Pt5Rh2Mo2(100) surface (C2/m), slab thickness = 8.2 Å
functional: DFT (LDA)
remark: doubtful: it includes the strain energy of another functional's geometry
surface energy γ: 2.8 J/m^2

CsFeGaF6 (P312), (11-20) surface, 10.8 Å film
functional: DFT (PBEsol)
ionization energy: 4.0 eV

Mo4W2Ta (I4mm)
functional: r2SCAN+D3(BJ)
mean density of states in a window of roughly ±0.2 eV centred on EF: 0.357 states/eV per atom

Mo2CuYO8 (P-1)
functional: DFT (r2SCAN)
E_f: -2.4 eV atom⁻¹

Mo3W2Nb2(100) surface (C2/m), slab thickness = 5.0 Å
functional: DFT (r2SCAN)
mean nearest-neighbour distance: 2.622 Å
z_max − z_min of the slab's atomic positions: 3.945 Å
shortest interatomic distance: 2.606 Å

Pt3Mg (I4/mmm)
functional: hybrid DFT (HSE06)
mean density of states in a window of roughly ±0.4 eV centred on EF: 0.500 states/eV per atom

Au2Sr2Ba5 (P-3m1)
functional: hybrid DFT (HSE06)
calculated E_LUMO − E_HOMO: 0.000 eV

CuGeP2(110) surface (I-42d), slab thickness = 7.5 Å
functional: DFT (PBEsol)
work function φ: 5.0 eV

M-dysprosium orthoniobate(010) surface, slab thickness = 5.5 Å
functional: DFT (PBEsol)
surface energy γ: 1.3 J/m^2

Tl2TeCl2Br4(110) surface (C2/m), slab thickness = 11.9 Å
functional: hybrid DFT (HSE06)
mean nearest-neighbour distance: 2.772 Å
z_max − z_min of the slab's atomic positions: 9.514 Å
shortest interatomic distance: 2.503 Å

BiGaO3 (Pcca), Hf substituting for Bi, 1 in 8
functional: r2SCAN+rVV10
total spin moment ms of the cell: 1 μB
largest on-site spin moment: 0.116 μB

Y6AsSe5(010) surface (C2/m), slab thickness = 6.0 Å
functional: HSE12s
calculated electronic band gap: 0.0 eV

CoUAs2(100) surface (P4/nmm), slab thickness = 5.9 Å
functional: DFT (PBEsol)
surface energy γ: 1.5 J/m^2

Ga2Rh3V(110) surface (P4/mmm), slab thickness = 8.0 Å
functional: r2SCAN+SOC
mean density of states in a window of roughly ±0.2 eV centred on EF: 0.615 states/eV per atom

SnAl2CdO6 (P-3m1), Ag substituting for Cd (Ag_Cd), substitution level 1/4
functional: DFT (LDA)
remark: doubtful
total spin moment ms of the cell: 0.202 μB
largest on-site spin moment: 0.082 μB

Ti4SnTe8 (R-3m), Se substituting for Te (4-fold site), 1 in 16
functional: DFT (r2SCAN)
energy of substitution: -0.7 eV

CsNaSe (P4/nmm), Cd substituting for Na, 1 in 8
functional: DFT (PBEsol)
calculated maximum gap around the Fermi energy: 1.640 eV
calculated E_LUMO − E_HOMO: 0.000 eV

Sc2GeN(10-10) surface (P6_3/mmc), slab thickness = 13.9 Å
functional: hybrid DFT (HSE06)
remark: doubtful: the cell's symmetry or starting geometry may have kept it from a lower structure
work function φ: 3.6 eV

Ga3Sr4Ge (Pmm2)
functional: hybrid DFT (HSE06)
mean density of states in a window of roughly ±0.4 eV centred on EF: 0.505 states/eV per atom

Al6P2AsSb3 (P3m1), neutral P-on-As antisite, 48-atom cell, from the pure elements
functional: DFT (PBEsol)
formation energy: -0.1 eV

Ta2O5 (Pmmn), Zr substituting for Ta, 25% Zr
functional: DFT (r2SCAN)
total spin moment ms of the cell: 1 μB
largest on-site spin moment: 0.252 μB

W2VSnS8 (Imm2)
functional: MACE-MPA-0 (machine-learned potential)
remark: doubtful: it includes the strain energy of another functional's geometry
E_f: -0.5 eV atom⁻¹

Sc6O5 (C2/m), neutral Sc vacancy (site 1 of 2), 33-atom cell
functional: MS-PBEl
mean density of states in a window of roughly ±0.4 eV centred on EF: 0.442 states/eV per atom

InPtU (P-62m)
functional: DFT (PBEsol)
lattice parameter a: 7.259 Å
lattice parameter c: 4.128 Å
density ρ: 14.49 g/cc
mean nearest-neighbour distance: 2.836 Å
shortest interatomic distance: 2.743 Å
experiment: a = 7.413 Å (Fe2P type)